First-principles data

| formula | symmetry | system | theory | result |
|---|---|---|---|---|
| MoRh2Si | P4/mmm | - | r²SCAN+SOC | V/N 13.5 Å3/atom |
| hexagonal AlAgO₂ | P6₃/mmc | ε = +3% along [0001], all other strain components zero | PBEsol+D3(BJ) | minimum optical phonon frequency ω_min at the Γ point (imaginary modes negative) 59.74 cm⁻¹; mean electronic dielectric constant ε_∞ 6.189; directionally averaged long-wavelength refractive index 2.488; birefringence (n_e − n_o) -0.082 |